First-principles data

At the DFT (r2SCAN) level, the (100) surface of Fe1 Ge3 La1 (I4mm) (outermost layer Fe1 Ge3 La1, subsurface Fe1 Ge3 La1) shows an average surface stress (f<sub>xx</sub> + f<sub>yy</sub>)/2 (positive in tension) of 1.8 N/m. At the r2SCAN with HSE06 band edges level, a Co-on-In substitution in Ag2 B1 In1 S4 (I-4) shows an E(0/−) - E<sub>VBM</sub> of 0.83 eV and an E<sub>CBM</sub> - E(0/−) of 1.32 eV.